Simulation summary

We ran DFT-LDA on LaCo₂SnSi [#107] and found that its density of states within about 0.2 eV of the Fermi level is 0.833 states/eV per atom.
When Pd₆In₃Mg₂Ga [#65] is calculated with DFT (PBEsol), the lowest optical phonon at the zone centre (negative if imaginary) is 54.29 cm⁻¹.
We ran r²SCAN+D3(BJ) on Au₂Ga₂Se₃Te [#160] (fixed Tl₂Ga₂Se₃Te cell) and found that its mean distance to the nearest neighbour is 2.486 Å and its mean distance from the Au site to its 4 nearest neighbours is 2.552 Å.
We ran r2SCAN meta-GGA on Hf₄O [#221] (remark: without LO-TO splitting) and found that its top optical phonon is 442 cm⁻¹.
We ran DFT-LDA on K₂PdH₆ [#225] and found that its static permittivity is 5.8.
When Sr3Bi2Se4Te2 [R-3m] is calculated with rVV10, the volume is 32.6 Å³ per atom.
When MgAg₂SiSe₂S₂ [#7] is calculated with DFT (PBEsol), the volume is 22.6 Å³ per atom.
When AuIn₂SnBi [#156] is calculated with HISS, the volume is 27.1 Å³ per atom.
When PbF₃ [#225] is calculated with vdW-DF, the volume is 24.6 Å³ per atom.
When CdGa₂GeO₆ [#164] is calculated with r²SCAN+D3(BJ), the lowest optical phonon at the zone centre (negative if imaginary) is 43.03 cm⁻¹.
When SrGe₅Te₆ [#12] is calculated with PET-OMat-S (machine-learned potential), the volume is 29.7 Å³ per atom.
We ran HSE06 hybrid DFT on Ca2AgAs [Fm-3m] (remark: doubtful: the k-points may have missed a band edge, or a crossing of bands) and found that its calculated smallest direct gap is 0.327 eV.
We ran HSE06+BSE on MgCN₂ [#194] and found that its binding energy of the lowest direct exciton is 1.196 eV and its refractive index at 589 nm with excitons is 1.893.
When BaSrPdAg [#38] (-1% isotropic strain within the (001) plane) is calculated with r2SCAN meta-GGA, the volume is 31.0 Å³ per atom.
When Mg₅OSe₄ [#119] is calculated with HSE06 hybrid DFT, the calculated smallest direct gap is 3.631 eV.
We ran r2SCAN meta-GGA on Ca₂CdAsSb [#36] and found that its hole mass (harmonic mean over directions) is 0.422 m_e.